Computed values

With DFT-r2SCAN, we obtain for Ag2Ca8Sn [No. 12] (remark: elastically unstable) a density of 3.00 g/cm³. With DFT-r2SCAN, we obtain for CuLa3Ni8 [No. 160] a mean interband ε2 from 800 to 2500 nm of 48.